First-principles data

| crystal | symmetry | case | functional | remark | result |
|---|---|---|---|---|---|
| Cr4Ta5 | #139 | - | PET-OMat-S (machine-learned potential) | without LO-TO splitting | ω_max(Γ) 279 cm^-1 |
| PbSnSr8O12 | #148 | - | DD-r2SCANH | - | energy at which optical absorption first reaches 10 per micrometre 5.363 eV; power reflection coefficient at 589 nm 8.973 %; RI at 589 nm 1.855; optical extinction coefficient at a wavelength of 589 nm 0.000; RI at 193 nm 2.036; optical extinction coefficient at a wavelength of 193 nm 0.166 |
| Ag2SiTe3 | #8 | shear strain of +4.5% between the [100] and [010] directions | DFT-LDA | - | average DOS within approximately ±0.4 eV of the Fermi level 0.397 states/eV per atom |
| Ca2N2I | C2/c | - | hybrid DFT (HSE06) | doubtful: it includes the strain energy of another functional's geometry | enthalpy of formation -0.95 eV/atom |
| Al4Ni2CoNb | #123 | - | PET-OMat-S (machine-learned potential) | without LO-TO splitting | ω_max(Γ) 362 cm^-1 |
| ZnHg2Cd3Se6 | #156 | lattice fixed to that of Cd3Hg2ZnS6 | hybrid DFT (HSE06) | - | computed band gap 0.98 eV |
| InAl3BN5 | Cm | - | PET-OMat-S (machine-learned potential) | without LO-TO splitting | ω_max(Γ) 911 cm^-1 |
| AlMnNb | #194 | ↑↓↑↓ spin stacking of (11-20) planes | DFT (PBEsol) | - | average volume per atom 14.6 A^3/atom |
| Mo3Ti4 | #8 | (010) biaxial strain, ε∥ = +2%, ε⊥ = 0 | DFT (PBEsol) | - | average DOS within approximately ±0.2 eV of the Fermi level 1.207 states/eV per atom; strain-induced change in total energy 13.86 meV per atom; mean in-plane stress σ∥ (positive = tensile) 6.702 GPa |
| Cr3FeS4 | I-42m | - | DFT (PBEsol) | doubtful | average volume per atom 17.8 A^3/atom |
| Mn6CoAl | P4/mmm | - | mBEEF | doubtful | computed band gap 0.00 eV |
| NbIr2Al | Fm-3m | - | DFT (r2SCAN) | - | enthalpy of formation -0.60 eV/atom |
| V4Pd5Pt3 | C2 | +4.5% biaxial strain in the (001) plane | DFT (r2SCAN) | doubtful | strain-induced change in total energy 39.09 meV per atom |
| TaWCN | P3m1 | - | PET-MAD-S 1.6 (machine-learned potential) | doubtful: it relaxed to a cell whose proportions differ from the given one's by over 8% | C44 150.0 GPa; Poisson's ratio νH in the Hill approximation 0.326; longitudinal acoustic velocity (polycrystalline average) 5.689 km s⁻¹; transverse elastic wave velocity in the polycrystal 2.890 km s⁻¹; Debye temperature from elastic constants 436.0 K |
| NaNCO | #63 | under 8 GPa pressure | DFT-LDA | doubtful | electron effective mass 0.87 m_e |
| Ag2NiY3 | #123 | - | r2SCAN+SOC | - | average DOS within approximately ±0.2 eV of the Fermi level 0.733 states/eV per atom |